reaction of WBr5 with HCl to form WBr4Cl and HBr in the gas phase by ωB97X-D3(BJ) → W-Br distance (reacting bond in the first reactant) 2.39 Å, W-Br Mayer bond order (reacting bond in the first reactant) 1.20, Hirshfeld charge on the W in the first reactant 0.39 e, H-Cl distance (reacting bond in the second reactant) 1.28 Å, H-Cl Mayer bond order (reacting bond in the second reactant) 0.99